Formula  System  Method  Remark  Thermochemical threshold energy at 0 K [eV]
reaction Ge(OH)₃(g) + e⁻ → Ge(OH)₂⁻(g) + OH(g)  -  B2GP-PLYP-D3(BJ)//ωB97X-D3(BJ)  not checked against measurements  2.03
the gas-phase dissociative ionization e⁻ + OsBr3 → OsBr2⁺ + Br + 2 e⁻  -  B2GP-PLYP-D3(BJ)//ωB97X-D3(BJ)  not checked against measurements  11.69
the gas-phase ion-pair formation e⁻ + Mo(NtBu)2(OH) → Mo(NtBu)2⁺ + OH⁻ + e⁻  -  B2GP-PLYP-D3(BJ)//ωB97X-D3(BJ)  not checked against measurements; spin-contaminated  9.58
gas-phase dissociative electron attachment e⁻ + LaH(OMe)2 → LaH(OMe) + OCH3⁻  -  B2GP-PLYP-D3(BJ)//ωB97X-D3(BJ)  not checked against measurements  3.29
reaction GaHCl(g) + e⁻ → GaH⁻(g) + Cl(g)  -  ωB97M-V//ωB97X-D3(BJ)  not checked against measurements  2.82
gas-phase ion-pair formation e⁻ + As(vinyl)2 → As(vinyl)⁻ + C2H3⁺ + e⁻  -  CCSD(T)//ωB97X-D3(BJ)  not checked against measurements  10.60
reaction ReO₃Br(g) + e⁻ → ReO₂Br⁻(g) + O(g)  -  r2SCAN-D4//ωB97X-D3(BJ)  not checked against measurements  4.00
gas-phase dissociative electron attachment e⁻ + Sb(SiMe3)3 → Sb(SiMe3)2 + SiMe3⁻  -  ωB97M-V//ωB97X-D3(BJ)  not checked against measurements  1.89
gas-phase dissociative ionization e⁻ + Ga(NEtMe)2 → Ga(NEtMe)⁺ + NEtMe + 2 e⁻  -  r2SCAN-D4//ωB97X-D3(BJ)  not checked against measurements  8.25
the gas-phase dissociative ionization e⁻ + ZnCl(dmp) → Zn(dmp) + Cl⁺ + 2 e⁻  dmp: 3-dimethylaminopropyl  r2SCAN-D4//ωB97X-D3(BJ)  not checked against measurements  17.90
gas-phase negative ion formation via e⁻ + LuH₃ → LuH₂ + H⁻  -  r2SCAN-D4//ωB97X-D3(BJ)  not checked against measurements  2.28
the gas-phase ion-pair formation e⁻ + Co(CO)(NO)(NCMe) → Co(NO)(NCMe)⁻ + CO⁺ + e⁻  NCMe: acetonitrile  ωB97M-V//ωB97X-D3(BJ)  not checked against measurements; spin-contaminated  14.41
gas-phase DEA reaction e⁻ + SBr → S + Br⁻  -  CCSD(T)//ωB97X-D3(BJ)  not checked against measurements  -0.87
gas-phase dissociative electron attachment e⁻ + SnF4(PMe3) → SnF3(PMe3) + F⁻  -  ωB97M-V//ωB97X-D3(BJ)  not checked against measurements  1.54
gas-phase dissociative ionization e⁻ + Hf(NHMe)(OMe)3 → Hf(NHMe)(OMe)2⁺ + OCH3 + 2 e⁻  -  B2GP-PLYP-D3(BJ)//ωB97X-D3(BJ)  not checked against measurements  10.88
reaction SbClBr(g) + e⁻ → SbBr⁻(g) + Cl(g)  -  r2SCAN-D4//ωB97X-D3(BJ)  not checked against measurements  1.73
electron-induced loss of a singly charged oxygen cation from gas-phase IrO₂H₂ leaving neutral Ir(O)H₂ and 2 free electrons  -  r2SCAN-D4//ωB97X-D3(BJ)  not checked against measurements  18.91
Br⁻ + CF⁺ ion-pair channel of gas-phase CFBr under electron impact  -  ωB97M-V//ωB97X-D3(BJ)  not checked against measurements  8.52
gas-phase dissociative ionization e⁻ + IrMe(CO) → IrMe + CO⁺ + 2 e⁻  -  PBE0-D3(BJ)//ωB97X-D3(BJ)  not checked against measurements; includes a large, rough spin-orbit shift  16.41
electron-induced loss of a singly charged oxygen cation from gas-phase WO(NH₂) leaving neutral W(NH₂) and 2 free electrons  -  CCSD(T)//ωB97X-D3(BJ)  not checked against measurements; a ground state's spin is unsure  20.87
F⁻ + AsF₄⁺ ion-pair channel of gas-phase AsF₅ under electron impact  -  r2SCAN-D4//ωB97X-D3(BJ)  not checked against measurements  10.51
gas-phase dissociative electron attachment e⁻ + SiH(OMe)3 → SiH(OMe)2⁻ + OCH3  -  r2SCAN-D4//ωB97X-D3(BJ)  not checked against measurements  3.75
gas-phase ion-pair formation e⁻ + BMe(NH3) → B(NH3)⁺ + CH3⁻ + e⁻  -  r2SCAN-D4//ωB97X-D3(BJ)  not checked against measurements  9.79
the gas-phase dissociative ionization e⁻ + InMe(NEt2) → InMe⁺ + NEt2 + 2 e⁻  -  B2GP-PLYP-D3(BJ)//ωB97X-D3(BJ)  not checked against measurements  8.40
reaction V(OH)₄(g) + e⁻ → V(OH)₃⁻(g) + OH(g)  -  ωB97M-V//ωB97X-D3(BJ)  not checked against measurements  2.90
H⁻ + Si(SiH₃)₂⁺ ion-pair channel of gas-phase SiH(SiH₃)₂ under electron impact  -  B2GP-PLYP-D3(BJ)//ωB97X-D3(BJ)  not checked against measurements  10.28
e + Ru(C₂H₄)(CO) → CO + Ru(C₂H₄)+ + 2e (dissociative ionization, gas phase)  -  CCSD(T)//ωB97X-D3(BJ)  not checked against measurements; a large triples correction; a ground state's spin is unsure  8.92
the gas-phase dissociative electron attachment e⁻ + TiF2Cl → TiF2⁻ + Cl  -  CCSD(T)//ωB97X-D3(BJ)  not checked against measurements  3.78
Pb(OH)(g) + e⁻ → Pb(g) + OH⁻(g)  -  r2SCAN-D4//ωB97X-D3(BJ)  not checked against measurements; an atom's spin-orbit lowering may be too small  1.23
gas-phase dissociative electron attachment e⁻ + BMe(OH)2 → B(OH)2 + CH3⁻  -  PBE0-D3(BJ)//ωB97X-D3(BJ)  not checked against measurements  4.44
gas-phase negative ion formation via e⁻ + CH₃I → CH₂I + H⁻  -  PBE0-D3(BJ)//ωB97X-D3(BJ)  not checked against measurements  3.56
the gas-phase dissociative electron attachment e⁻ + MeSO3H → CH3SO2⁻ + OH  parent molecule: methanesulfonic acid  B2GP-PLYP-D3(BJ)//ωB97X-D3(BJ)  not checked against measurements  1.26